First-principles data

Formula, Symmetry, Method, Result
Sr2AgAu3Ga4, P-4m2, r2SCAN meta-GGA, n(Ga 4p) per atom summed over filled states 2.5; occupied Ga 4p band center relative to the Fermi level -2.83 eV
ScPt2In, Fm-3m, r2SCAN meta-GGA, n(Sc 3d) per atom summed over filled states 1.8; occupied Sc 3d band center relative to the Fermi level -3.04 eV; n(Pt 5d) per atom summed over filled states 9.1; occupied Pt 5d band center relative to the Fermi level -3.48 eV; n(In 5s) per atom summed over filled states 1.2; occupied In 5s band center relative to the Fermi level -6.74 eV
Ta3Ni4Si4, Immm, r2SCAN meta-GGA, n(Ta 5d) per atom summed over filled states 4.2; occupied Ta 5d band center relative to the Fermi level -3.22 eV; n(Ni 3d) per atom summed over filled states 8.9; occupied Ni 3d band center relative to the Fermi level -2.78 eV; n(Si 3p) per atom summed over filled states 3.1; occupied Si 3p band center relative to the Fermi level -4.61 eV
NaPaCl5, C2/c, r2SCAN+rVV10, n(Pa 6d) per atom summed over filled states 2.0; n(Pa 5f) per atom summed over filled states 1.8; occupied Pa 5f band center relative to the valence band maximum -1.55 eV; n(Cl 3p) per atom summed over filled states 5.4; occupied Cl 3p band center relative to the valence band maximum -3.98 eV
Cr5Te2Se6, C2/m, r2SCAN meta-GGA, n(Se 4p) per atom summed over filled states 4.6; occupied Se 4p band center relative to the Fermi level -3.12 eV
Sr3Al4, Cmcm, r2SCAN meta-GGA, n(Al 3p) per atom summed over filled states 2.7; occupied Al 3p band center relative to the Fermi level -1.96 eV
EuZrS3, Pnma, r2SCAN meta-GGA, n(Eu 5d) per atom summed over filled states 1.4; n(Eu 4f) per atom summed over filled states 6.9; occupied Eu 4f band center relative to the Fermi level -0.19 eV; n(Zr 4d) per atom summed over filled states 2.6; n(S 3p) per atom summed over filled states 4.6; occupied S 3p band center relative to the Fermi level -3.63 eV
RbLiBiF6, P-31c, r2SCAN meta-GGA, n(Rb 4p) per atom summed over filled states 6.0; occupied Rb 4p band center relative to the valence band maximum -8.41 eV; n(Bi 6s) per atom summed over filled states 1.5; occupied Bi 6s band center relative to the valence band maximum -8.21 eV; n(Bi 6p) per atom summed over filled states 0.9; occupied Bi 6p band center relative to the valence band maximum -4.91 eV
Yb4Cu2Sn5, Pmmn, r2SCAN meta-GGA, n(Sn 5s) per atom summed over filled states 1.3; occupied Sn 5s band center relative to the Fermi level -7.37 eV; n(Sn 5p) per atom summed over filled states 2.9; occupied Sn 5p band center relative to the Fermi level -2.47 eV
Ca2Cu4ZnGe3, P-4m2, r2SCAN meta-GGA, n(Ge 4p) per atom summed over filled states 3.7; occupied Ge 4p band center relative to the Fermi level -2.89 eV
C9H7ClO2, P21/c, r2SCAN+rVV10, n(Cl 3p) per atom summed over filled states 5.1; occupied Cl 3p band center relative to the valence band maximum -2.42 eV
LiTlThS3, Cmcm, r2SCAN+rVV10, n(Tl 6s) per atom summed over filled states 1.9; occupied Tl 6s band center relative to the valence band maximum -3.80 eV; n(Tl 6p) per atom summed over filled states 0.8; n(Th 6d) per atom summed over filled states 2.3; n(Th 5f) per atom summed over filled states 0.7; occupied Th 5f band center relative to the valence band maximum -1.21 eV